{"compound": "(-111) surface of monoclinic HfO2, hydroxylated with 2.3 terminal and 2.3 bridging OH per nm²", "system": "reaction O-H* + ZnMe2 → O-ZnMe* + CH4 (first ligand exchange), 1.31 nm² cell", "method": "r2SCAN+rVV10", "remark": "the reference surface relaxed to a lower form", "d_Zn–O (newly formed bond, final state) [Å]": 1.94}